Simulation summary

formula & symmetry & functional & average volume per atom [Å³ per atom] \\
\hline
SnGeSb2Se5 & Cm & MACE-MPA-0 (machine-learned potential) & 28.9 \\